Simulation summary

Al2BaSn2 (I4/mmm), neutral barium-site vacancy (V_Ba), 25-atom cell by DFT (LDA) -> density of states N(E) averaged over approximately EF ± 0.4 eV 0.403 states/eV per atom
Al5Co2Ti (I4/mmm) by DFT (LDA) -> density of states N(E) averaged over approximately EF ± 0.4 eV 0.504 states/eV per atom
Ag9Cu3Sn4 (Pm) by DFT-HSE06 (remark: doubtful) -> density of states N(E) averaged over approximately EF ± 0.4 eV 0.246 states/eV per atom
AlHf3N (Cmcm), selenium dopant on a nitrogen site (Se_N), 1 in 6 by DFT-PBEsol -> density of states N(E) averaged over approximately EF ± 0.4 eV 0.492 states/eV per atom
VHf2NbO8 (Cmm2) by DFT-r2SCAN -> density of states N(E) averaged over approximately EF ± 0.4 eV 0.096 states/eV per atom, spin polarisation near the Fermi level 97.30 %, largest single-site spin moment (m_max) 1.777 μ_B
Ag10In3Sb2Sn (Pm), neutral oxygen at an interstitial site (O_i), 32-atom cell by OFR2 -> density of states N(E) averaged over approximately EF ± 0.4 eV 0.304 states/eV per atom
TaV2W3 (P4/mmm), rhenium dopant on a tungsten site (Re_W) (next to 8 V and 6 W), 1 in 12 by r2SCAN-L -> density of states N(E) averaged over approximately EF ± 0.4 eV 0.780 states/eV per atom
AuBa4Cu2 (C2/m) by r2SCAN+SOC -> density of states N(E) averaged over approximately EF ± 0.4 eV 0.766 states/eV per atom
MoRe2Ti5 (Pmm2) by DFT-r2SCAN -> density of states N(E) averaged over approximately EF ± 0.4 eV 1.169 states/eV per atom, G_Hill 73.20 GPa, E_Hill 192.1 GPa, mixing energy relative to Ti5Mo3 and Ti5Re3 in the Pmm2 structure -18.34 meV/atom, VRH Poisson's ratio 0.312, longitudinal acoustic velocity (polycrystalline average) 5.396 km/s
Y3Sb2S (P-3m1), Sn substituting for Sb, 1 in 8 by r2SCAN+rVV10+SOC -> density of states N(E) averaged over approximately EF ± 0.4 eV 0.266 states/eV per atom
Al4Co2Mn (R-3m) by DFT-HSE06 -> density of states N(E) averaged over approximately EF ± 0.4 eV 0.300 states/eV per atom, largest single-site spin moment (m_max) 3.636 μ_B
HfW3N2 (P4mm), Bi substituting for W (site 3 of 3), 8.33% Bi by r2SCAN+SOC -> density of states N(E) averaged over approximately EF ± 0.4 eV 0.302 states/eV per atom